Calculated properties

isolated neutral He–Ta atom pair, lowest-energy state found, with respect to the isolated atoms by scalar-relativistic ωB97M-V (remark: not checked against measurements; lacks spin-orbit coupling, which matters here) => V(r = 2 Å) 0.501 eV, V(r = 2.2 Å) 0.358 eV, V(r = 2.4 Å) 0.253 eV, V(r = 2.6 Å) 0.170 eV, V(r = 2.8 Å) 0.108 eV, V(r = 3 Å) 0.065 eV
OH⁺ formation by elimination of neutral MgI from gas-phase MgI(OH)⁺ by ωB97M-V//ωB97X-D3(BJ) (remark: not checked against measurements) => reaction energy for dissociation at 0 K 8.16 eV